First-principles data

- MgNi3Si6 (R-3m): r²SCAN average imaginary part of the interband relative permittivity (800–2500 nm) 14
- Co3GaNb2 (P63/mmc): r²SCAN width of the hyperbolic region 0.00 eV, average imaginary part of the interband relative permittivity (800–2500 nm) 50